DFT results

crystal & system & theory & remark & substitutional energy [eV] \\
\hline
fluorite-type PtSn2 & cadmium-for-platinum substitution, 1/8 substitution & HSE & doubtful & 2.73 \\